Simulation summary

compound & space group & theory & result \\
\hline
LiNb$_2$O$_5$ & Cmcm, orthorhombic & HSE & highest magnetic moment on any atom 0.16 Bohr magnetons; volume magnetization μ$_{0M}$ 0.00 T \\
Rb$_2$PbO$_3$ & Pnma, orthorhombic & r²SCAN & modulus of rigidity (G) 18 GPa; Young's modulus of elasticity 48 GPa \\
Y$_4$ZrSi$_3$ & P$\bar{3}$1m, trigonal & r²SCAN & rms Fermi velocity 2.80 10⁵ m/s; ω$_p$,a 2.21 eV; unscreened plasma frequency along b 2.21 eV; plasma frequency along the c axis 1.82 eV \\
ordered Mg$_{0.5}$Hg$_{0.5}$Te & I$\bar{4}$2d, tetragonal & DD-r2SCANH with spin-orbit coupling & calculated bandgap energy 1.6 eV \\